{"compound": "Al self-diffusion along the Σ3 (111)[1-10] symmetric tilt grain boundary in fcc Al", "method": "r²SCAN", "remark": "this method missed its lab check", "E_m(V_Al) along [1-10] [eV]": 0.73, "E_m(V_Al) along [11-2] [eV]": 0.73, "Al SIA migration energy along [1-10] [eV]": 0.14, "Al SIA migration energy along [11-2] [eV]": 0.14}